Formula & Symmetry & Theory & Result & experimental value \\
\hline
SnCaSe$_2$ & #166 & r2SCAN+rVV10 & net spin moment 0.00 μB/atom & - \\
KLaTi2S6 & C2/m & DFT (r2SCAN) & calculated VBM–CBM gap 1.44 eV & - \\
PdRa$_2$TeO$_6$ & #12 & DFT (r2SCAN) & crystallographic density D$_x$ 8.31 g cm⁻³; cohesive energy (E$_{coh}$) 4.47 eV/atom & - \\
LiTaOF4 & I-4 & r2SCAN+rVV10 & crystallographic density D$_x$ 5.21 g cm⁻³; decomposition energy ΔE$_d$ (compound minus competing phases) 11 meV per atom; cohesive energy (E$_{coh}$) 5.73 eV/atom & - \\
lanthanum orthotantalate & #88 & hybrid DFT (HSE06) & calculated minimum direct band gap 6.56 eV; crystallographic density D$_x$ 7.53 g cm⁻³ & - \\
barium metatitanate & #76 & DFT (r2SCAN) & high-frequency dielectric constant 5.28; lowest zone-centre optical mode frequency 77 1/cm; highest optical phonon frequency for q → 0 including the nonanalytic term 739 1/cm & BaTiO3 (P4mm): electronic permittivity 5.8 (square of refractive index) \\
La2MnVO6 & P21/c & r2SCAN+U & smaller of the donor d-orbital contribution to the VBM and the acceptor d-orbital contribution to the CBM 38 % & - \\
Pt$_3$HfB$_2$ & #191 & DFT (r2SCAN) & ΔE$_f$ -0.33 eV/atom & - \\
CuRbS & #194 & DFT (r2SCAN) & crystallographic density D$_x$ 4.30 g cm⁻³; decomposition energy ΔE$_d$ (compound minus competing phases) 74 meV per atom; cohesive energy (E$_{coh}$) 3.34 eV/atom & - \\
elpasolite CuKCs$_2$F$_6$ & - & r2SCAN+rVV10 & V/N 17.5 Å³ per atom & - \\
AgFeF5 & C2/c & r2SCAN+rVV10 & ΔE$_f$ -2.07 eV/atom & - \\
MnBr2 & P-31m & r2SCAN+rVV10 & site magnetic moment (max.) 4.46 Bohr magnetons; magnetic polarization J 0.26 T; FM stabilisation energy against the most favourable competing order -55 meV per magnetic atom & MnBr2 (CdI2 type, P-3m1): ordered moment 5 μB (for Mn) \\